ordered Ge1.5Si1.5N4 [#6], +1% strain along the [001] axis, no transverse cell relaxation; HSE06@PBE; calculated band gap 4.6 eV
Pb2TiSnO6 [Pmm2], +1.5% biaxial strain in the (001) plane; PBEsol; mean electron effective mass 0.55 electron masses
rubidium lead bromide (RbPbBr3) [#221], pressurized to 2 GPa; PW91; volume 39 Å³ per atom
ordered Ca0.5Sr0.5RuO3 [#44]; PBE; density 5.840 g/cm³; mean distance to the nearest neighbour 2.079 Å; lattice constant a 5.542 Å; lattice constant b 7.800 Å; lattice constant c 5.602 Å; mean distance from the Ca site to its 12 nearest neighbours 2.788 Å
W2CsO6 [#227], (001) in-plane biaxial strain of +1%; PBE; volume 16 Å³ per atom
SnGe2N4 [Imma], +2% biaxial strain in the (001) plane, other dimensions held; PBE; mean electron effective mass 0.12 electron masses
VTaS5 [#107]; PW91; density of states within about 0.2 eV of the Fermi level 0.600 states/eV per atom
Al2GaSb3 [#156]; MACE-MPA-0 (machine-learned potential); lowest optical phonon at the zone centre (negative if imaginary) 45.90 cm⁻¹
Ni2BaPAs [#99], without spin polarization; rVV10 (remark: doubtful: it includes the strain energy of another functional's geometry); energy relative to the ferromagnetic start 6.84 meV per Ni atom
BaFe4O6 [C2/m]; PBE+U; largest spin moment on one atom 4.110 μB
Zn4SSe2Te [I-4], +2.25% uniaxial strain along [100], other dimensions held; PET-OMAD-S (machine-learned potential); energy relative to the unstrained cell 2.958 meV/atom; uniaxial stress, positive in tension 1.837 GPa
MoTaS2Se2 [#156], -2.25% biaxial strain in (0001), no Poisson relaxation; PBE+D3(BJ); density of states within about 0.2 eV of the Fermi level 0.443 states/eV per atom; energy relative to the unstrained cell 15.87 meV/atom; mean in-plane stress, positive in tension -5.913 GPa